Simulation summary

formula & case & functional & result \\
\hline
bare TiN(100) & recoil ejection of N from the surface, kick along the outward normal to the N atom, which has 5 N-Ti bonds to the surface and is outermost, 0.71 nm² cell at 0 K, one trajectory after a recoil of 9.635 eV & r²SCAN molecular dynamics & N rise (t = 4.76 fs) 0.54 Å; N rise (t = 9.96 fs) 1.07 Å; N rise (t = 14.99 fs) 1.51 Å; N rise (t = 22.7 fs) 2.04 Å; N rise (t = 33.5 fs) 2.56 Å; N rise (t = 45.77 fs) 3.00 Å \\
(10$\bar{1}$0) face of AlN with no adsorbed species & recoil ejection of N from the surface, kick along the outward normal to the N atom, which has 3 N-Al bonds to the surface and is outermost, 0.93 nm² cell at 0 K, one trajectory after a recoil of 11.28 eV & r²SCAN molecular dynamics & N rise (t = 51.02 fs) 3.57 Å; N rise (t = 61.87 fs) 4.01 Å; N rise (t = 75.2 fs) 4.51 Å \\
bare β-Si3N4(10-10) & recoil ejection of N from the surface, kick along the outward normal to the N atom, which has 2 N-Si bonds to the surface and is outermost, 1.32 nm² cell at 0 K, one trajectory after a recoil of 10.2 eV & r²SCAN molecular dynamics & N rise (t = 4.73 fs) 0.53 Å; N rise (t = 10.7 fs) 1.06 Å; N rise (t = 17.01 fs) 1.50 Å; N rise (t = 25.98 fs) 2.03 Å; N rise (t = 36.37 fs) 2.54 Å; N rise (t = 48.01 fs) 3.04 Å \\